First-principles data

formula; space group; method; bulk modulus [GPa]
C4MoSi2W; No. 156; HSE06; 248